Simulation summary

We ran PET-OMat-S (machine-learned potential) on hexagonal Nb3HfSi2Sn2 (P-6m2, no. 187) and found that its c44 is 119.4 GPa, its Poisson's ratio (Hill) is 0.287, its longitudinal wave speed cL in a polycrystal is 5.191 km s⁻¹, its transverse acoustic velocity vT in polycrystalline form is 2.837 km s⁻¹ and its Debye temperature from elastic constants is 347.3 K.

We ran PET-OMat-S (machine-learned potential) on tetragonal WTa5Al2 (P-4m2, no. 115) and found that its c44 is 62.92 GPa, its Poisson's ratio (Hill) is 0.339, its longitudinal wave speed cL in a polycrystal is 4.518 km s⁻¹, its transverse acoustic velocity vT in polycrystalline form is 2.228 km s⁻¹ and its Debye temperature from elastic constants is 288.1 K.

We ran PET-OMat-S (machine-learned potential) on Au2AlInO4 (R-3m) (on the lattice of Au2AlGaO4) and found that its c44 is 10.72 GPa and its Poisson's ratio (Hill) is 0.406.

We ran MACE-MPA-0 (machine-learned potential) on tetragonal RuIr8 (I4/mmm, no. 139) and found that its c44 is 267.4 GPa, its Poisson's ratio (Hill) is 0.270, its longitudinal wave speed cL in a polycrystal is 5.953 km s⁻¹, its transverse acoustic velocity vT in polycrystalline form is 3.340 km s⁻¹ and its Debye temperature from elastic constants is 455.7 K.